Within rev-vdW-DF2, the surface reaction SiF3_ads → SiF2_ads + F_ads on single-crystal Pt(111) is found to have a silicon-fluorine distance in the activated complex (bond being broken) of 2.64 Å, a modulus of the imaginary harmonic frequency of the transition structure on a rigid slab of 118 cm⁻¹, a net QTAIM charge on the adsorbate in the transition state of 0.24 e and a ZPE correction to the forward barrier of -0.05 eV.

Within rev-vdW-DF2, the splitting of surface-bound SiF2CH3 into surface-bound SiFCH3 and one fluorine adatom on the nickel/silicon-terminated (010) face of NiSi (b the shortest axis, c the longest) is found to have a silicon-fluorine distance in the activated complex (bond being broken) of 2.33 Å, a modulus of the imaginary harmonic frequency of the transition structure on a rigid slab of 61 cm⁻¹, a net QTAIM charge on the adsorbate in the transition state of -0.44 e and a ZPE correction to the forward barrier of -0.04 eV.